Simulation summary

* LiGa₂Ge (space group P4/mmm): MS-B86bl D(E) averaged from about 0.2 eV below to about 0.2 eV above EF 0.301 states/eV per atom
* ZrRuNiAl (space group F4̄3m): DFT-LDA D(E) averaged from about 0.2 eV below to about 0.2 eV above EF 0.666 states/eV per atom, ⟨vF⟩ 3.856 10⁵ m/s
* Ti₆Al₂C (space group P6̄2m), at the lattice parameters of Ti₆Ga₂C: r²SCAN+SOC D(E) averaged from about 0.2 eV below to about 0.2 eV above EF 0.592 states/eV per atom
* MnSn (space group P6/mmm): r2SCAN meta-GGA D(E) averaged from about 0.2 eV below to about 0.2 eV above EF 0.497 states/eV per atom, spin polarization near the Fermi level -12.16 %, highest spin moment of any atom 2.828 Bohr magnetons
* CaAgZnSi₂ (space group I4̄m2): DFT (PBEsol) D(E) averaged from about 0.2 eV below to about 0.2 eV above EF 0.203 states/eV per atom
* BaPt₃Ni₂ (space group P6/mmm): OFR2 D(E) averaged from about 0.2 eV below to about 0.2 eV above EF 0.839 states/eV per atom
* Nb6RuSn (space group Pm-3): r2SCAN meta-GGA D(E) averaged from about 0.2 eV below to about 0.2 eV above EF 0.796 states/eV per atom
* SrCaRh₄Sn₄ (space group Cmmm), -1.5% uniaxial strain parallel to [001]: HSE12s D(E) averaged from about 0.2 eV below to about 0.2 eV above EF 0.272 states/eV per atom, strain energy 1.895 meV per atom, stress along the uniaxial loading direction (positive for tension) -2.008 GPa